| Compound | Symmetry | System | Functional | Remark | Total spin magnetic moment of the cell [Bohr magnetons] | Largest on-site spin moment [Bohr magnetons] |
|---|---|---|---|---|---|---|
| F₆K₂Ru | P3̄m1 | neutral point defect Oᵢ, 27-atom cell | hybrid DFT (HSE06) | - | 5.026 | 1.501 |
| hexagonal InO₃Y | P6₃cm | point defect W_In, 1 in 6 | DFT-PBEsol | doubtful: the moment doesn't fit the electron count, so bands are partly filled on this k-mesh | 0.862 | 0.301 |
| Lu₂O₆ScY | R3 | neutral point defect Va_Lu (site 1 of 2), 30-atom cell | r2SCAN+D3(BJ)-ATM | - | 3 | 0.837 |
| 2H-S₂W | - | point defect Li_W, 1 in 8 | rev-vdW-DF2 | doubtful | 0.407 | 0.045 |
| Cs2Li3GaO4 | Ibam | N substituting for O, 1 in 16 | DFT-PBEsol | - | 1 | 0.617 |
| Pb3Hf2SnO9 | P3m1 | P substituting for O (site 2 of 3), 1 in 18 | DFT (r2SCAN) | doubtful | 0.500 | 0.230 |
| Br₆CrLiRb₂ | P3̄m1 | point defect Ba_Rb, 1 in 6 | r2SCAN+rVV10 | - | 10 | 3.220 |
| F₃MgTl fluoroperovskite | - | point defect Cd_Tl, 1 in 8 | OFR2 | - | 0.999 | 0.405 |